Simulation summary

HSE06 hybrid DFT run on MgSn(AsO₄)₂ (C2/m, no. 12) finished: electronic dielectric constant = 3.12, refractive index (RI) = 1.77, double refraction = 0.046, sub-gap reflectivity R = 0.077, electronic polarisability = 14.5 Å³ per formula unit
HSE06 hybrid DFT run on Ti(PO₄)F (C2/c, no. 15) finished: electronic dielectric constant = 3.44, refractive index (RI) = 1.86, double refraction = 0.182, sub-gap reflectivity R = 0.090, electronic polarisability = 8.98 Å³ per formula unit